First-principles data

We ran r2SCAN on FeCu4S4 in I-42m and found that its formation energy is -0.40 eV/atom.
When AgZnAlTe3 in Cm is calculated with HSE06, the formation energy is -0.52 eV/atom.
We ran r2SCAN on AgCuCdSiSe4 in I-4 and found that its calculated band gap is 0.66 eV.
When Ag3WO3F3 in R3 is calculated with HSE06, the elastic Debye temperature is 149.6 K.
When LaLuSbBi in Cm is calculated with HSE06, the volume is 32.3 Å³/atom.
We ran HSEsol on TaAs in I41md (at 4 GPa) and found that its calculated band gap is 0.00 eV.
We ran r2SCAN+D4 on Sr2Ag2AsPO8 in Amm2 and found that its mean electron effective mass is 0.41 m_e.
We ran r2SCAN on LaTaO4 in P2/c and found that its calculated band gap is 4.44 eV.
We ran mBJ on vacancy-ordered double perovskite cesium hexachlorotellurate and found that its hole mass (harmonic mean over directions) is 3.175 m_e.
We ran HSE06 on CuGeNO in Pmmn and found that its calculated smallest direct gap is 1.186 eV.
When Mo3As2P in P-62c is calculated with HISS, the volume is 15.0 Å³/atom.
When A15 Mo3Sn in Pm-3n (-3% biaxial strain in (001), no Poisson relaxation) is calculated with r2SCAN, the mean distance to the nearest neighbour is 2.557 Å, the shortest distance from Mo to its first shell of neighbours is 2.457 Å and the longest distance from Mo to its first shell of neighbours is 3.094 Å.
We ran r2SCAN on CaPt2BP in I4mm (at the lattice parameters of CaCo2BP) and found that its density of states within about 0.2 eV of the Fermi level is 0.295 states/eV per atom, its Drude plasma energy (mean over directions) is 4.972 eV, its Drude plasma energy (in the basal plane) is 4.020 eV, its Drude plasma energy (along c) is 6.468 eV, its resistivity times mean free path, ρλ (mean over directions) is 13.47 10⁻¹⁶ Ω m² and its resistivity times mean free path, ρλ (in the basal plane) is 18.60 10⁻¹⁶ Ω m².
We ran r2SCAN on YHfB4 in P6/mmm and found that its density of states within about 0.2 eV of the Fermi level is 0.209 states/eV per atom, its Drude plasma energy (mean over directions) is 5.513 eV, its Drude plasma energy (in the basal plane) is 5.744 eV, its Drude plasma energy (along c) is 5.021 eV, its resistivity times mean free path, ρλ (mean over directions) is 12.76 10⁻¹⁶ Ω m² and its resistivity times mean free path, ρλ (in the basal plane) is 11.71 10⁻¹⁶ Ω m².
We ran LDA on TaNbCSe2 in P3m1 and found that its volume is 16.3 Å³/atom.
We ran r2SCAN on YTlSnI6 in P312 and found that its lowest optical phonon at the zone centre (negative if imaginary) is 12.33 cm⁻¹, its mean electronic relative permittivity is 4.707, its long-wavelength refractive index (mean over directions) is 2.170 and its birefringence (extraordinary less ordinary index) is -0.136.